Calculated properties

When the band of the Si-O stretch of O bonded to Hf and Si (mixed with the Hf-O stretch of O bonded to Hf and Si; one mode per cell) at the reacting site after the step O-HfCl3* + H → O-HfCl2* + HCl (earlier: HfCl4 binds at O-H and loses Cl as HCl) on Q³ α-cristobalite SiO2(101) surface (4.9 SiOH nm⁻²) (lateral cell size 1.6 nm²) is calculated with rev-vdW-DF2 (remark: such values missed their lab check in r2SCAN+rVV10; the product may have lower forms), the harmonic wavenumber is 1001 cm-1.
When an O atom (neighbours Ga at 1.87 Å (which has 4 O), Ga at 1.97 Å (5 O), Ga at 1.99 Å (5 O)) in Ga2O3 in the amorphous state (undefected host, quenched structure no. 1, broadening width 1 eV, energies corrected to reproduce the experimental peak in ZnO) is calculated with r2SCAN with a full core hole (remark: not checked against measurements; a learned potential made the glass), the peak cross-section of the O K-edge absorption (1st of 3 peaks) is 1.11 Mb, the peak cross-section of the O K-edge absorption (2nd of 3 peaks) is 0.65 Mb and the peak cross-section of the O K-edge absorption (3rd of 3 peaks) is 0.80 Mb.
We ran RPBE on rescaled r2SCAN geometries on a freestanding 1.03 nm (100) film of Ta2Si [I4/mcm, no. 140] (thickness 10 atomic layers, two Si-terminated surfaces, T = 300 K, I ∥ [001]) (remark: not checked against measurements) and found that its ballistic conductance per width (Fermi level shifted by -0.2 eV) is 7.47 G₀/nm, its ballistic conductance per width (Fermi level shifted by -0.1 eV) is 7.53 G₀/nm, its ballistic conductance per width (Fermi level shifted by +0.1 eV) is 6.87 G₀/nm and its ballistic conductance per width (Fermi level shifted by +0.2 eV) is 7.18 G₀/nm.
We ran r2SCAN ΔSCF on r2SCAN+rVV10 geometries on an F atom (bonded to 2 Zr of the surface) of reacted ClF3 (split into ClF (on O and Zr) and 2 × F (on Zr)) on bare monoclinic ZrO2(-111) (coverage 0.75 per nm²) (remark: not checked against measurements; other products may be lower) and found that its core-level F 1s binding-energy shift (relative to F bonded to Cl in gaseous ClF3, a mean over 3 such atoms) is -3.54 eV, its initial-state part of the F 1s shift (relative to F bonded to Cl in gaseous ClF3, a mean over 3 such atoms) is -2.20 eV and its final-state (screening) part of the F 1s shift (relative to F bonded to Cl in gaseous ClF3, a mean over 3 such atoms) is -1.34 eV.
When a Zn atom (bonded to 4 O; 3.38 Å from the defect) at interstitial H (charge -1; as a hydroxyl; nearest metals Ga at 2.3 Å, Zn at 2.6 Å, Ga at 2.6 Å, In at 2.8 Å and In at 2.8 Å) in In-Ga-Zn oxide (amorphous, 2:1:3 metal atomic ratio) is calculated with LAK on r2SCAN geometries (remark: such values missed their lab check; a learned potential made the glass; metals trap two of the electrons, and in HSE06 such forms are almost never as stable as charge +1; includes a lasting rearrangement of the glass), the quadrupole coupling C_Q of ⁶⁷Zn is 20.1 MHz.
We ran r2SCAN on HSE06 geometries on the sulfur–aluminum complex (S_Ge–Al_Ge) in Ge (at the measured lattice, charge 0, spin 1/2, about C3v symmetry, nucleus: Ge with 4 Ge at 2.45 Å, 7.92 Å from the atom with the most spin, mean of 6 alike) (remark: the cell is far too small for this state; sensitive to the k-mesh; the isotropic part lacks core polarization) and found that its isotropic ⁷³Ge hyperfine coupling a is -12.0 MHz and its axial ⁷³Ge hyperfine coupling b (A∥ = a + 2b) is -0.27 MHz.
We ran GGA-PBEsol on the band of the rock of CH3 bonded to C (mixed with the skeletal bend at Mo bonded to three N and Si; skeletal bend at C bonded to three C and N; the 4th highest in wavenumber of 5 such; one mode per cell) at the reacting site after the step Si-H* + Mo(NtBu)2(NMe2)2 → Si-Mo(NtBu)2(NMe2)* + HNMe2 on H-terminated Si(100)-(2×1) (one H per dimer atom) (lateral cell size 1.2 nm²) (remark: not checked against measurements; the product may have lower forms) and found that its infrared intensity (per cell, field normal to the surface) is 0.1 km/mol.
When an N atom (bonded to H and 2 C, and to Hf of the surface; donating an H bond to O) of intact adsorbed HNEtMe on hydroxylated m-HfO2(-111) with terminal and bridging OH coverages of 2.3 and 2.3 nm⁻² (surface coverage 0.76 nm⁻²) is calculated with PBEsol ΔSCF on r2SCAN+rVV10 geometries (remark: its lab check passed, but had no case like this), the core-level N 1s binding energy (from the vacuum level of the adsorbate-free surface, calibrated to one measured line) is 404.38 eV.
We ran DD-RSH-CAM on yttrium replacing aluminum in rhombohedral LaAlO3 [R-3c, no. 167] (remark: this charge state isn't settled) and found that its distance from the Y atom to its nearest neighbour, O (charge +2) is 2.02 Å and its displacement of the Y atom from the lattice site (charge +2) is 0.13 Å.
We ran PBEsol on HSE06 geometries on the magnesium–calcium complex (Mg_Ga–Ca_Ga) in GaN (charge -1, spin 1/2, about Cs symmetry, nucleus: Ga with 4 N at 1.94 to 1.95 Å, 3.35 Å from the atom with the most spin) and found that its quadrupole coupling eQVzz/h of ⁶⁹Ga is 3.69 MHz and its net spin on the atom (in its Voronoi cell) is -0.001 electrons.
We ran G0W0@ωB97X-D3(BJ)//ωB97X-D3(BJ) on gaseous CrCp(OH) (name: (cyclopentadienyl)(hydroxo)chromium) (remark: not checked against measurements) and found that its binding energy of occupied level 13 (counted from the highest, with levels of like energy grouped) is 17.7 eV, its binding energy of occupied level 14 (counted from the highest, with levels of like energy grouped) is 18.2 eV, its binding energy of occupied level 15 (counted from the highest, with levels of like energy grouped) is 22.7 eV, its binding energy of occupied level 16 (counted from the highest, with levels of like energy grouped) is 27.2 eV and its binding energy of occupied level 17 (counted from the highest, with levels of like energy grouped) is 29.0 eV.
When GaAs [F-43m] (under a constant hydrostatic pressure of 8 GPa, in tension along [100], other stresses relaxed, stress and strain counted from the hydrostatic state) is calculated with r²SCAN (remark: on a k-mesh that may miss the band edges; past the first instability in r2SCAN), the calculated band gap (at 25% tensile strain) is 0.00 eV.
We ran HSE06 on r2SCAN geometries on an O atom (bonded to 2 Ga and 1 Zn; to 2 Ga and 2 Zn without the defect; 2.71 Å from the defect) at an O vacancy holding two H (charge 0; as two H on metals; the missing O was bonded to 1 In, 1 Ga and 2 Zn; nearest metals Zn at 1.9 Å, Zn at 2.0 Å, In at 2.2 Å, Ga at 2.3 Å and Ga at 3.6 Å) in amorphous In-Ga-Zn oxide (In:Ga:Zn = 1:4:1) (remark: such values missed their lab check; a learned potential made the glass; includes a lasting rearrangement of the glass) and found that its quadrupole coupling C_Q of ¹⁷O is 5.24 MHz.
We ran r2SCAN on r2SCAN+rVV10 geometries on a surface O atom (bonded to In, and to Ta of the adsorbate; 1.0 Å above the adsorbate-free surface's top heavy atom) beside reacted TaCl5 (split into Cl4Ta (on In and O) and Cl (on In)) on clean In2O3(111) (bixbyite, space group Ia-3) (surface coverage 0.56 nm⁻²) (remark: other products may be lower) and found that its Bader charge of O (ground state) is -1.03 e and its Bader charge of O (with the core hole, counting its charge) is -0.65 e.
We ran B2GP-PLYP-D3(BJ)//ωB97X-D3(BJ) on the gas-phase ion-pair formation e⁻ + LaCl2(OEt) → LaCl(OEt)⁺ + Cl⁻ + e⁻ (remark: not checked against measurements) and found that its thermochemical threshold energy at 0 K is 7.02 eV.
When the hydrogen–yttrium complex (H_i–Y_Zr) in HfZrO4 [Pc, no. 7] (polar orthorhombic phase, Hf and Zr in alternate (001) planes, charge -1, spin 1/2, about C1 symmetry, nucleus: Zr with 7 O at 2.11 to 2.28 Å and 1 H at 2.50 Å, with the most spin) is calculated with PBEsol on HSE06 geometries (remark: this charge is never the stable one), the net spin on the atom (in its Voronoi cell) is 0.289 electrons.
When the reaction CH3* + H* → CH4(g) (recombinative desorption) at two bonded surface atoms (Ga-CH3 and N-H) on otherwise clean GaN(10-10) having one magnesium atom in the nearest like top site not bonded to the site (1.32 nm² slab cell) is calculated with r2SCAN+rVV10 (remark: this method missed its lab check on barriers), the activation barrier is 2.27 eV and the reverse barrier (from the adsorbed products) is 1.04 eV.
We ran r²SCAN on bcc Mo Σ5 (001) twist grain boundary containing Pd (Γ = 1/0.99 atoms/nm²) (remark: this method missed its lab check) and found that its segregation energy from a substitutional site in bulk Mo (negative if bound) (most stable site) is -1.28 eV.
When a single Au adatom at a densely packed step edge of Pt(100) is calculated with r2SCAN+rVV10 (remark: the program warned about an electronic state), the energy at the step's foot relative to the terrace is -0.117 eV.
We ran r²SCAN on Mo migration by the interstitial mechanism in Si2N2O [Cmc21] (path: the lowest for long-range travel along one line, charge +2) (remark: a rival form or path lies close; the supercell may bias an open shell's anisotropy; not checked against measurements) and found that its lowest principal value of the saddle's elastic dipole less the ground state's orientation average (positive if it expands the crystal) is -3.9 eV, its middle principal value of the saddle's elastic dipole less the ground state's orientation average (positive if it expands the crystal) is 0.5 eV and its highest principal value of the saddle's elastic dipole less the ground state's orientation average (positive if it expands the crystal) is 2.4 eV.
We ran HSE on the nitrogen–hafnium complex (N_i–Hf_Al) in AlN (charge +1, spin 1/2, about C1 symmetry, nucleus: Al with 4 N at 1.85 to 1.87 Å, 2.75 Å from the atom with the most spin) (remark: the isotropic part lacks core polarization) and found that its isotropic ²⁷Al hyperfine coupling a is 57.1 MHz and its axial ²⁷Al hyperfine coupling b (A∥ = a + 2b) is 7.27 MHz.
When interstitial Ag in Al7BN8 [Cm] (an ordered alloy) is calculated with r2SCAN with HSE06 band edges (remark: a lower state may be missing; such peaks were too low in GaN), the emission peak if radiative (hole capture at charge 0) is 2.03 eV.
When a neutral vacancy on the nitrogen sublattice in Ta4N3 [I4/mmm, no. 139] (energetically preferred site on the N sublattice, atom removed to a reservoir of elemental nitrogen) is calculated with r2SCAN+rVV10 on rescaled r2SCAN geometries (remark: not checked against measurements), the formation energy is 2.06 eV.
When a P vacancy with added O near the interface of Al2O3 on In-terminated InP(001) (2.0 Å into the InP from interface 1, its upper cation-terminated (001) face against Al2O3) is calculated with r²SCAN (remark: one site in one model; includes a wider rearrangement of the stack; not checked against measurements), the binding energy (positive if bound) relative to a free O atom (charge +1 before and after) is 5.65 eV, the binding energy (positive if bound) relative to a free O atom (charge 0 before and after) is 5.55 eV, the binding energy (positive if bound) relative to a free O atom (charge -1 before and after) is 6.03 eV, the binding energy (positive if bound) relative to a free O atom (Fermi level at the VBM of InP) is 5.65 eV, the binding energy (positive if bound) relative to a free O atom (Fermi level at mid-gap of InP) is 5.65 eV and the binding energy (positive if bound) relative to a free O atom (Fermi level at the CBM of InP) is 6.03 eV.
We ran RPBE-D3//r2SCAN+rVV10 on MoCl5-adsorbed hydroxylated bixbyite Y2O3 (111) surface, 3.1 bridging OH groups/nm² (coverage 0.52 per nm², reacted: split into MoOCl4 (with O from the surface, on Y) and Cl (on Y), 1 Mo-Cl bond opened) (remark: not checked against measurements; other products may be lower) and found that its reactive adsorption energy from the gas (negative if exothermic) is -4.20 eV.
When dissociation of adsorbed H2 into 2 adsorbed H atoms on Ru(10-15) at a H precoverage of 14.8 nm⁻² (simulation cell of 1.35 nm² in the surface plane) is calculated with RPBE//rev-vdW-DF2 (remark: the layer has a lower arrangement that the search missed), the energy of the transition state relative to the gas-phase reactant is 0.02 eV and the energy of the transition state less that on the clean surface, both relative to the gas is 0.30 eV.
We ran PBEsol ΔSCF on r2SCAN+rVV10 geometries on a C atom (in a molecule with no bond to the surface; bonded to 2 H and 2 C; one of 2 alike) of intact adsorbed butanal on hydroxylated α-Al2O3(0001), with 15.3 bridging OH per nm² (coverage 0.73 per nm²) (remark: not checked against measurements) and found that its core-level C 1s binding-energy shift (relative to C bonded to 2 H and 2 C in gaseous butanal, a mean over 2 such atoms) is -1.15 eV.
We ran HSE06 on r2SCAN geometries on an O atom (bonded to 1 In, 1 Ga and 2 Zn; 3.86 Å from the defect) at an O vacancy with one H 2.3 Å away (charge -1; as H on metal; the missing O was bonded to 2 In and 2 Zn; the metals nearest to the vacant site are Zn at 1.6 Å, In at 1.8 Å, Zn at 1.9 Å, In at 2.3 Å and Ga at 3.4 Å) in a-InGaZnO4 cooled at a rate of 270 × 10¹² K/s (remark: such values missed their lab check; a learned potential made the glass; it may ionize in a larger cell; metals trap two of the electrons, and in HSE06 such forms are almost never as stable as charge +1) and found that its quadrupole coupling C_Q of ¹⁷O is -1.54 MHz.
When substitutional Al on the Zr site with a paired O vacancy at the 180° domain boundary on the (010) plane in polar Pca2₁ ZrO2 (Pbca-like DW, reversed tetragonal mode, in-register polar layers, q = +1, pair at nonpolar parent positions (0, 0, 0) and (-0.25, -0.25, -0.25), O site (CN = 3), A_DW = 54 Å² per pair, DW motion via the through-cation-plane O path) is calculated with r2SCAN+rVV10 (remark: not checked against measurements), the barrier for the same area of wall without the defect is 0.656 eV.
When a Zr atom (in Cl3Zr; bonded to 3 Cl, and to 2 F and O of the surface) of reacted ZrCl4 (split into Cl3F2Zr (with F2 from the slab, on O and Zn) and Cl (on Zn)) on fluorinated ZnO(10-10) surface of wurtzite, 11.9 F per nm² (surface coverage 0.75 nm⁻²) is calculated with r2SCAN ΔSCF on r2SCAN+rVV10 geometries (remark: not checked against measurements; the surface is metastable, as it has a lower form; other products may be lower; less sure for a transition metal in a compound), the initial-state part of the Zr 3d5/2 shift (relative to Zr bonded to 4 Cl in gaseous ZrCl4) is 1.11 eV.
We ran r2SCAN with half a core hole on an O atom (neighbours Ga at 1.81 Å (which has 4 O), Zn at 1.90 Å (4 O), Zn at 1.98 Å (4 O)) in amorphous GaZnO_x (Ga/Zn = 1/1) (undefected host, quenched structure no. 5, broadening width 1 eV, energies corrected to reproduce the experimental peak in ZnO) (remark: such values missed their lab check; a learned potential made the glass) and found that its onset of the O K-edge absorption (where the cross-section reaches 0.25 Mb) is 532.35 eV, its centroid of the O K-edge absorption (over 528 to 548 eV) is 538.89 eV and its peak energy of the O K-edge absorption (the only peak) is 537.0 eV.
When the etch reaction CuBr(s) + 2 NH3(g) → CuBr(NH3)2(g) of CuBr(s) [F-43m] is calculated with ωB97M-V//r2SCAN+rVV10 (remark: only r2SCAN+rVV10 has a lab check's verdict), the overall reaction energy per atom removed is 0.29 eV.